orthorhombic K2NaAlAs2 (Ibam, no. 72)
functional: r²SCAN+rVV10
crystallographic density D_x: 2.89 g/cm3
energy above the convex hull of competing phases: -64 meV/atom
cohesive energy E_c: 2.87 eV/atom
observed: density 2.85 g/cm³ (orthorhombic, X-ray density)